compound & system & method & remark & result \\
\hline
Si(111), with one Cl on each top Si atom & surface Si atom (bonded to 3 Si, and to Cl of the adsorbate; 2.7 Å below the adsorbate-free surface's top heavy atom) beside reacted ClF3 (split into Cl (on Si), 2 × F (on Si) and Cl2FSi (with Cl2Si from the slab, with no bond to the surface)), coverage 0.87 per nm² & HSE06 ΔSCF on r2SCAN+rVV10 geometries & other products may be lower & core-level Si 2p3/2 binding energy (from the vacuum level of the adsorbate-free surface, calibrated to one measured line) 105.96 eV; core-level Si 2p3/2 binding-energy shift (relative to the substrate's own line) 0.73 eV \\
Si0.5Ge0.5(100)-(2×1), with one F on each dimer atom & etch step H(g) → H (on the site's neighbour Si), with the surface's Si-Si parted (the first reaction of H• near the Si-Si back bond of (*Ge)(*GeF)(*Si)SiF), near the site: one Si that starts bonded to Si at 2.35, Si at 2.36, Si at 2.37 and Ge at 2.40 Å, 1.22 nm² cell & r2SCAN+rVV10 & not checked against measurements; one random arrangement of the alloy & reaction energy (from the separated reactants to the product) -1.04 eV \\